NpSi$_3$ (#123), biaxially strained by +1.6% in the (001) plane by r2SCAN meta-GGA → calculated band gap 0.0 eV
Pt$_2$Ru$_3$Sc$_6$ (#71) by HSE06 hybrid DFT → calculated band gap 0.0 eV
Sn$_2$CuNi$_8$Bi (#156) by DFT (PBEsol) → calculated band gap 0.0 eV
ScInO3 (P2/m), on the lattice of GaInO3 by HSE06 hybrid DFT → calculated band gap 3.0 eV
Hf6PdSn (P3) by HSE06 hybrid DFT → calculated band gap 0.0 eV
HfScNO$_2$ (#24), under biaxial strain of +2% in the (001) plane, other dimensions fixed by HSE06 hybrid DFT → calculated band gap 3.5 eV
YScAl2N4 (I-4m2) by LMBJ → calculated band gap 2.0 eV
PtRbCsC$_2$ (#156) by DFT (PBEsol) → calculated band gap 1.2 eV
Al$_2$Cd$_2$Se$_3$Te$_2$ (#164), biaxially strained by -3% in the (0001) plane by r²SCAN0 → calculated band gap 2.6 eV
FeTi$_2$N (#166) by PBEsol+SOC → calculated band gap 0.0 eV
CaZn2O3 (Immm), at 5 GPa by AK13 → calculated band gap 2.4 eV
Ag$_3$GeF$_7$ (#160), uniaxial [11$\bar{2}$0] strain of +3% by RS-DDH → calculated band gap 3.5 eV
CuAl3P2S2 (P-4m2) by DFT-LDA → calculated band gap 1.2 eV
Ir2CoPtSi2 (P3m1) by HISS → calculated band gap 0.0 eV
PtCoRuNb (#47), under biaxial strain of +3% in the (001) plane, other dimensions fixed by HSE06 hybrid DFT → calculated band gap 0.0 eV
Co$_4$Pd (#87) by r2SCAN meta-GGA → calculated band gap 0.0 eV
ε-Ti$_2$N, under biaxial strain of +2.4% in the (110) plane, other dimensions fixed by DFT (PBEsol) → calculated band gap 0.0 eV
GaAlNBi (#31) by r2SCAN meta-GGA → calculated band gap 0.0 eV
Au$_2$SrGeS$_2$Se$_2$ (#18), ordering with P21212 symmetry, 46% of pairs unlike by WC (remark: doubtful: the cells may differ in a second way, such as a distortion that only some of them made, so their differences needn't come from the stated change) → calculated band gap 1.7 eV
TaZr$_2$Ge$_6$ (#21) by r2SCAN meta-GGA → calculated band gap 0.0 eV
RuLa$_2$LiO$_6$ (#12), biaxially strained by -2.4% in the (001) plane by HSE06 hybrid DFT → calculated band gap 2.2 eV
Bi4Sb2Se3 (P-3m1) by GLLB-SC → calculated band gap 0.9 eV
Co$_5$Y$_2$Sb$_2$ (#123) by HSE06 hybrid DFT → calculated band gap 0.0 eV
Tl2RhF6 (Fm-3m), -2% uniaxial strain along [110] by HSE06 hybrid DFT (remark: doubtful: the cells may differ in a second way, such as a distortion that only some of them made, so their differences needn't come from the stated change) → calculated band gap 1.4 eV